Simulation summary

## ordered Al₀.₅In₀.₅ (space group P4/mmm)
rSCAN results
remark: doubtful: the cell and its end members may not have kept one structure
mixing energy relative to Al and In in the Fm3̄m structure: 202.6 meV/atom

## AlIn3 (space group Pm-3m)
TPSS results
remark: doubtful: the cell and its end members may not have kept one structure
mixing energy relative to Al and In in the Fm3̄m structure: 126.9 meV/atom